Computed values

With r2SCAN, we obtain for aluminum at the silicon position in ruthenium silicide (RuSi) (Pm3̄m, cubic) (Δμi ≤ 0 and vacancy E_f ≥ 0 as the only bounds on the rich limits, no limits from other compounds) (remark: not checked against measurements) a dissolution energy of Al from bulk Al (Ru-rich) of -1.16 eV and a dissolution energy of Al from bulk Al (Si-rich) of -0.89 eV.

Calculations on the reaction Ge-Se + CH3OH → Ge-OCH3 + H-Se of one molecule with one Ge-Se bond in a-GeSe (one representative reaction site, 2.42 Å bond, target Ge linked to 3 Se and 1 Ge, leaving-group Se linked to 2 Ge at 93° to that bond) with transition-state theory on r2SCAN+rVV10 (remark: not checked against measurements; a learned potential made the glass; may be several orders of magnitude too high; leaves out any barrier to the bond's final parting; a higher saddle may lie on the way; no tunnelling or back reaction) yield a log10 of the rate constant in s⁻¹ from the pre-reaction complex at 25 °C of -11.1 and a log₁₀ k_eff (effective rate per bond in s⁻¹, equilibrium with 1 bar gas, 25 °C) of -38.8.